| formula | symmetry | functional | remark | enthalpy of formation [eV/atom] |
|---|---|---|---|---|
| SrNiLiGa | #160 | PET-OMat-S (machine-learned potential) | - | -0.3 |
| HfMoSe3Te | #156 | vdW-DF-cx | - | -0.7 |
| Pb3Zn2S5 | #12 | PET-OMAD-S (machine-learned potential) | - | -0.5 |
| CoFI | #11 | rVV10 | - | -1.0 |
| In4BP3Sb2 | #8 | r2SCAN+rVV10 | - | -0.1 |
| Nb4Ag3 | P6/mmm | AM05 | doubtful: it includes the strain energy of another functional's geometry | 0.3 |
| In2HfN3 | #164 | DFT (PBEsol) | doubtful: two programs disagree under PBEsol | -0.4 |
| Ba3Mg2Cu2P4 | #164 | DFT (r2SCAN) | - | -1.0 |